First-principles data

crystal & system & theory & remark & mean Br-Ti ICOHP for added bromine bonded to 2 Ti [eV] & ⟨ICOBI⟩(Br–Ti), added Br, CN_Ti = 2 \\
\hline
Br-substituted anatase TiO$_{2}$(101), with 3.4 O/nm² of the initially bare surface replaced by 2 Br per O & 1.16 nm² slab cell & r2SCAN+rVV10 & from a provisional projection & -2.69 & 0.54 \\